Computed values

Q: What does GW (G₀W₀@PBEsol) give for Cs2PdH2 (cesium palladium hydride) (I4/mmm)?
A: The computed band gap is 2.23 eV.

Task: estimate the DFT (PBEsol) result for IrN2 (iridium nitride) (P2_1/c) (-1.2% uniaxial strain parallel to [010]).
Answer: computed band gap 0.39 eV

In the lab, BN (hexagonal, P63/mmc) shows a band gap of 5.96 eV (indirect).
Q: What does hybrid DFT (HSE06) give for w-BN (P63mc)?
A: The computed band gap is 6.54 eV.

Q: What does OFR2 give for Mo4GeC2Sb (P-6m2) (on the lattice of Nb4GeC2Sb)?
A: The computed band gap is 0.00 eV.

Task: estimate the HSEsol result for CrAu8 (I4/mmm).
Answer: computed band gap 0.00 eV

Q: What does DFT (r2SCAN) give for CsCdP (P4/nmm)?
A: The computed band gap is 0.71 eV.

Q: What does optB86b-vdW give for TaMo3CN3 (P3m1)?
A: The computed band gap is 0.00 eV.

Task: estimate the hybrid DFT (HSE06) result for Pb4SSe2Te (R3m).
Answer: computed band gap 0.87 eV

Q: What does TPSS give for LiTiPdGa (F-43m)?
A: The computed band gap is 0.81 eV.

Task: estimate the hybrid DFT (HSE06) result for MoCu3 intermetallic (Pm-3m) (remark: not the ground state).
Answer: computed band gap 0.00 eV

Task: estimate the hybrid DFT (HSE06) result for InGa4P2As3 (R3m) ((0001) plane strained biaxially by +2.4%).
Answer: computed band gap 1.04 eV

Task: estimate the TASK result for BiSbSSe2 (Cm).
Answer: computed band gap 1.10 eV